vacuum-separated ZrO2 (001) slab containing 6 cation layers and constructed from the monoclinic structure (space group P21/c), 2x1 cell, bare film, Hf-doped at 1 Zr sites, cell area 54 Å², dopants in the 2nd cation layer by r²SCAN+rVV10 (remark: not checked against measurements) => mean effective coordination number of Hf 6.8, mean bond length of Hf 2.125 Å, mean Bader charge of Hf 2.64 e, mean change in the bond vectors far from the dopants 0.00 Å